{"compound": "AuCuPd₄ (101) surface", "space_group": "P4/mmm", "system": "t_film = 10.7 Å", "method": "EAM (force field)", "E_surf [J/m^2]": 1.65}
{"compound": "PdAuAl4", "space_group": "P4/mmm", "system": "(101) surface, 13.7 Å film", "method": "HSE06", "remark": "doubtful: it includes the strain energy of another functional's geometry", "E_surf [J/m^2]": 1.25}
{"compound": "Ti4NiAl7", "space_group": "Immm", "system": "(001) surface, 18.0 Å film", "method": "EAM (force field)", "E_surf [J/m^2]": 1.19}
{"compound": "AlF₆NaTl₂ (110) surface", "space_group": "Fm3̄m", "system": "t_film = 5.9 Å", "method": "HSEsol+SOC", "remark": "doubtful: it includes the strain energy of another functional's geometry", "E_surf [J/m^2]": 0.33}
{"compound": "Pt₃Rh (100) surface", "space_group": "I4/mmm", "system": "t_film = 5.8 Å", "method": "HSE12s", "remark": "doubtful: it includes the strain energy of another functional's geometry", "E_surf [J/m^2]": 2.12}
{"compound": "Nb8In", "space_group": "I4/mmm", "system": "(100) surface, 9.8 Å film", "method": "r2SCAN", "E_surf [J/m^2]": 2.60}
{"compound": "Ba4SrAu", "space_group": "P21/m", "system": "(010) surface, 16.7 Å film", "method": "MACE-MPA-0 (machine-learned potential)", "E_surf [J/m^2]": 0.24}
{"compound": "As₃GaIn₄Sb₂ (112̄0) surface", "space_group": "R3m", "system": "t_film = 4.4 Å", "method": "HSE12+SOC", "remark": "doubtful: it includes the strain energy of another functional's geometry", "E_surf [J/m^2]": 0.36}
{"compound": "Sc2AuGa3", "space_group": "P3m1", "system": "(11-20) surface, 4.3 Å film", "method": "PET-OMAD-S (machine-learned potential)", "E_surf [J/m^2]": 1.36}
{"compound": "Ru₂Ti₃ (101) surface", "space_group": "P4/mmm", "system": "t_film = 11.9 Å", "method": "SevenNet-l3i5 (machine-learned potential)", "E_surf [J/m^2]": 2.08}
{"compound": "NPtScTi₂ (100) surface", "space_group": "I4/mcm", "system": "t_film = 8.5 Å", "method": "r2SCAN+SOC", "remark": "doubtful: it includes the strain energy of another functional's geometry", "E_surf [J/m^2]": 2.10}
{"compound": "Ba₂GaMg₂ (010) surface", "space_group": "C2/c", "system": "t_film = 11.1 Å", "method": "HISS", "remark": "doubtful: it includes the strain energy of another functional's geometry", "E_surf [J/m^2]": 0.59}
{"compound": "AsLaORh (100) surface", "space_group": "P4/nmm", "system": "t_film = 6.1 Å", "method": "PBEsol", "E_surf [J/m^2]": 1.17}
{"compound": "GeHgSe (110) surface", "space_group": "Pmn2₁", "system": "t_film = 9.9 Å", "method": "LDA", "remark": "doubtful: it includes the strain energy of another functional's geometry", "E_surf [J/m^2]": 0.34}
{"compound": "InZr₃ (101̄0) surface", "space_group": "P6₃/mmc", "system": "t_film = 10.8 Å", "method": "r2SCAN", "E_surf [J/m^2]": 1.76}
{"compound": "Mo4BSi", "space_group": "P4/mcc", "system": "(101) surface, 3.7 Å film", "method": "LDA", "remark": "doubtful: it includes the strain energy of another functional's geometry", "E_surf [J/m^2]": 2.98}
{"compound": "cuprite red copper oxide (311) surface", "system": "t_film = 7.6 Å", "method": "vdW-DF", "remark": "doubtful: it includes the strain energy of another functional's geometry", "E_surf [J/m^2]": 1.31}
{"compound": "Cu₂In₄Sr₃ (110) surface", "space_group": "C2/m", "system": "t_film = 12.9 Å", "method": "PBEsol", "remark": "doubtful: the cells may differ in a second way, such as a distortion that only some of them made, so their differences needn't come from the stated change", "E_surf [J/m^2]": 0.79}
{"compound": "Ag2Te2Se", "space_group": "C2/m", "system": "(100) surface, 13.8 Å film", "method": "HISS", "remark": "doubtful: it includes the strain energy of another functional's geometry", "E_surf [J/m^2]": 0.24}
{"compound": "AlCuPt₂ (100) surface", "space_group": "I4/mmm", "system": "t_film = 9.9 Å", "method": "LDA", "remark": "doubtful: it includes the strain energy of another functional's geometry", "E_surf [J/m^2]": 2.30}
{"compound": "Pt4In", "space_group": "Imma", "system": "(001) surface, 6.9 Å film", "method": "rev-vdW-DF2", "remark": "doubtful: it includes the strain energy of another functional's geometry", "E_surf [J/m^2]": 1.98}
{"compound": "CSi₃ (112̄0) surface", "space_group": "P6̄m2", "system": "t_film = 5.1 Å", "method": "r2SCAN", "E_surf [J/m^2]": 0.80}
{"compound": "GaRhSr₂ (112̄0) surface", "space_group": "R3m", "system": "t_film = 4.3 Å", "method": "PBEsol", "E_surf [J/m^2]": 0.64}
{"compound": "PdRu₄Si₅ (110) surface", "space_group": "P4/mmm", "system": "t_film = 8.3 Å", "method": "r2SCAN", "E_surf [J/m^2]": 1.38}